Within HSE06, as a correction to r2SCAN+rVV10, a (010) slab of CsRbLiGaAs₂ (space group Cmce, #64) is found to have a HSE06 ionisation potential (IP) of 1.48 eV and an E_vac − E_CBM (HSE06, most stable face) of -0.05 eV.

The (10-10) surface of Rb2Ba4Mn5TeO18 (space group P-3m1) was studied in HSE06, as a correction to r2SCAN+U (remark: the crystal distorts in a learned potential), where its HSE06 ionisation potential (IP) equals 5.58 eV and its electron affinity (EA) from the HSE06 hybrid functional equals 1.55 eV.